Simulation summary

[r2SCAN] orthorhombic MnCo (Pmma, #51), external pressure of 8 GPa: D(E) averaged from about 0.2 eV below to about 0.2 eV above E_F = 0.799 states/eV per atom, ⟨v_F⟩ = 3.219 10⁵ m/s
[WC] tetragonal Ti4ZrN4 (I4/m, #87), constrained to the Hf4ZrN4 lattice: D(E) averaged from about 0.2 eV below to about 0.2 eV above E_F = 0.567 states/eV per atom
[WC] CsCl-type strontia (remark: doubtful: it includes the strain energy of another functional's geometry): relative energy (rocksalt phase = 0) = 371.6 meV per atom
[HSE06] rhombohedral MgCrH6 (R-3, #148) (remark: doubtful: it includes the strain energy of another functional's geometry): formation energy from the elements = 0.28 eV/atom